Calculated properties

At the optB88-vdW level, Al substituting for Si in SiC [No. 119] (under +0.5% of biaxial strain in the (001) plane, 1 in 16) shows a computed largest E<sub>g</sub> near the Fermi energy of 1.516 eV and a computed E<sub>gap</sub> (HOMO-LUMO) of 0.000 eV. When undoped SiC (phase not stated) is measured, the band gap is 2.3 eV (298 K, one of two polymorphs).
According to DFT-LDA, neutral interstitial S in ordered Mg<sub>0.5</sub>Cd<sub>0.5</sub>S [No. 156] (36-atom cell, from the pure elements) has a formation energy E<sub>f</sub> of 1.21 eV.
According to PBE+D3(BJ), Cl substituting for Se (site 3 of 3) in ordered SnS<sub>1.25</sub>Se<sub>0.75</sub> [No. 6] (1 in 6) (remark: doubtful) has an energy of substitution of -0.69 eV.
At the DFT-LDA level, a sheet of SrHfTe6 [Amm2] (2 layers) shows an electronic DOS in a window of about ±0.2 eV centered on the Fermi energy of 0.387 states/eV per atom.
At the PET-OMat-S (machine-learned potential) level, covellite CuS [P63/mmc] shows a formation energy of -0.20 eV atom⁻¹. As measured, it has a formation enthalpy of -0.275 eV/atom (covellite, 298.15 K).
According to MACE-MPA-0 (machine-learned potential), the (100) face of NaCuO<sub>2</sub> [No. 12] (11.5 Å film) has an E<sub>surf</sub> of 0.25 J/m2.
At the DFT (PBE) level, the (001) face of B1 MgO (17.0 Å film) shows an IP of 5.23 eV. When MgO (Fm-3m) is measured, the ionisation energy is 6.7 eV (MIES).
According to DFT (PBE), the (100) surface of ZrGeO4 [I-4m2] (3.9 Å film) has a mean nearest-neighbor separation of 1.884 Å, a slab thickness between the outermost nuclei of 3.119 Å and a shortest interatomic distance d<sub>min</sub> of 1.826 Å.
According to PW91, the (111) face of α′-Ag<sub>3</sub>In (14.7 Å film) (remark: doubtful) has an electronic DOS in a window of about ±0.2 eV centered on the Fermi energy of 0.448 states/eV per atom.
According to DFT (PBE), LiSrN [No. 131] has a B<sub>0</sub> of 54 GPa.
According to PET-OMat-S+D3(BJ) (machine-learned potential), HfSnSeS<sub>3</sub> [No. 12] has a formation energy of -1.01 eV atom⁻¹.
At the MACE-MPA-0 (machine-learned potential) level, a neutral N vacancy in Ta<sub>6</sub>CN<sub>2</sub> [No. 162] (27-atom cell, from the pure elements) shows a formation energy E<sub>f</sub> of 3.21 eV.
At the DFT (PBE) level, Bi substituting for Pb in PbSi<sub>3</sub>Ge<sub>4</sub> [No. 38] (1 in 4) shows a unit cell dimension a of 4.098 Å, a b lattice parameter of 8.277 Å, a unit-cell parameter c of 11.66 Å, a doped-site bond distance d<sub>avg</sub>, averaged over the 4 nearest neighbours of 2.720 Å and a relative variation of the volume per atom of 1.048 %.
According to DFT (PBEsol), the (11-20) face of KMgNiO<sub>6</sub>I [No. 149] (5.2 Å film) has a net spin moment of 0.20 Bohr magnetons per atom.
At the SevenNet-0 (machine-learned potential) level, Cs<sub>2</sub>NiPd<sub>2</sub>Se<sub>4</sub> [No. 69] shows a formation energy of -0.73 eV atom⁻¹.
At the PET-OMat-S (machine-learned potential) level, Ti<sub>2</sub>SiO<sub>6</sub> [No. 5] shows a frequency of the highest optical mode at Γ in the computed cell of 1037 1/cm and a mixing enthalpy with respect to P3121 SiO<sub>2</sub> and P3121 TiO<sub>2</sub> of 2.820 meV/atom.
At the DFT (PBE) level, a neutral Ga vacancy in ordered Ga<sub>0.5</sub>Al<sub>0.5</sub>Bi [No. 115] (32-atom cell) shows a mean outward displacement of first-shell atoms from the defect site of -0.374 Å and a max. displacement of host atoms of 0.374 Å.
According to PET-OMat-S+D3(BJ) (machine-learned potential), the (110) face of CdSiBi<sub>2</sub> [No. 122] (6.9 Å film) has an E<sub>surf</sub> of 0.41 J/m2.
According to WC, the (001) face of NiCu [No. 129] (7.0 Å film) has a density of states at the Fermi level of 1.339 states/eV per atom, a DOS spin polarization near E<sub>F</sub> of -68.76 % and a largest on-site spin moment of 0.423 μB.
At the DFT-LDA level, a 2D form of GeBi<sub>2</sub>Te<sub>4</sub> [No. 160] (1 layer) shows a cleavage energy E<sub>cl</sub> of 0.33 J/m2.
At the DFT (PBE) level, the (101) face of tetragonal BaNi<sub>2</sub>As<sub>2</sub> [No. 139] (7.7 Å film) shows an electronic DOS in a window of about ±0.2 eV centered on the Fermi energy of 0.670 states/eV per atom.
At the DFT (PBE) level, a neutral Al-on-As antisite defect (next to 4 Ga) in Ga<sub>2</sub>AlAs<sub>2</sub>Sb [No. 156] (24-atom cell, from the pure elements) (remark: doubtful) shows a formation energy E<sub>f</sub> of 1.84 eV.
At the r2SCAN meta-GGA level, the (0001) surface of LuOF [R-3m] (6.2 Å film) shows an E<sub>surf</sub> of 1.18 J/m2.
According to PET-OMAD-S (machine-learned potential), ordered Ga<sub>0.75</sub>Al<sub>0.25</sub>As [No. 156] has a V/N of 22.8 Å^3/atom.